First-principles data

Within PBE+D3(BJ), 3R-WS2 (R3m) (-4.5% biaxial strain in the (0001) plane, other dimensions held) is found to have a mean distance to the nearest neighbour of 2.379 Å, a shortest distance from W to its first shell of neighbours of 2.379 Å and a longest distance from W to its first shell of neighbours of 2.380 Å.
molysite (FeCl<sub>3</sub>) (R-3, No. 148) (+1% uniaxial deformation along [11-20]) was studied in rVV10 (remark: not the ground state), where its lattice constant a equals 6.111 Å, its lattice constant c equals 17.18 Å, its density equals 2.889 g/cm³, its mean distance to the nearest neighbour equals 2.402 Å, its shortest distance from Cl to its first shell of neighbours equals 2.397 Å and its longest distance from Cl to its first shell of neighbours equals 2.434 Å. As measured, unstrained FeCl3 (hexagonal, R-3) has a = 6.065 Å (298 K). As measured, unstrained FeCl3 (molysite, R-3) has a density of 2.9 g/cm³ (measured specific gravity).
InCuO (Aem2, No. 39) (-1% uniaxial deformation along [100]) was studied in SevenNet-0 (machine-learned potential), where its volume equals 17.2 Å³/atom.
Ta<sub>6</sub>VSiC<sub>4</sub> (P-6m2, No. 187) was studied in rSCAN, where its net magnetic moment equals 0.20 μB/atom.
Within PBE+D3(BJ), Ga4Te2SeS (P3m1) is found to have a bulk modulus of 30 GPa.
Within DFT-PBE, TlAlAs<sub>2</sub> (P4/mmm, No. 123) (3 GPa) (remark: doubtful) is found to have a density of states within about 0.2 eV of the Fermi level of 0.362 states/eV per atom.
Within GFN1-xTB (tight binding), 14H-SiC (P3m1) (+1.6% uniaxial strain along [1-100]) is found to have a hole mass (harmonic mean over directions) of 0.882 m_e. In the lab, unstrained SiC (phase not stated) shows a hole mass of 1 m_e.
C14 HfFe<sub>2</sub> (10 GPa) was studied in LDA (VWN), where its computed band gap equals 0.00 eV.